amorphous HfO2 with 6.7 OH/nm², reaction [C6H4N3]* + Hf(NMe2)4 → NMe2* + [C6H4N3]Hf(NMe2)3* (Hf(NMe2)4 = tetrakis(dimethylamido)hafnium) at a full inhibitor layer of benzotriazole (bound by benzotriazole + OH* → C6H4N3* + H2O; 4.2 per nm²), less one molecule per cell,, 1.19 nm² surface unit cell, gas-phase pressure of 10 Pa by transition-state theory on r2SCAN+rVV10 (remark: not checked against measurements; from a constrained structure, not a true saddle; one patch of a glass that a learned potential made; the top is only an upper limit; the top may be a constrained point on the way into the layer; the top of the way in, as none of the reaction's own was located; with estimated vibrations) -> log10 of the frequency factor for reaction of the adsorbed molecule in s⁻¹ at 250 °C 9.8, log10 of the forward rate constant from the adsorbed state (s⁻¹) at 250 °C -1.3